[PBEsol on HSE06 geometries] α-Al2O3 [R-3c], Cl on O's site next to Ge on Al's site, charge +1, spin 1/2, about C1 symmetry, nucleus: Cl with 3 Al at 2.12 to 2.25 Å and 1 Ge at 2.38 Å, part of the defect, 2.38 Å from the atom with the most spin (remark: this charge is never the stable one; the isotropic part lacks core polarization; in a test radical the isotropic part was over 25% off the all-electron value): isotropic ³⁵Cl hyperfine coupling a = 32.2 MHz, axial ³⁵Cl hyperfine coupling b (A∥ = a + 2b) = 10.3 MHz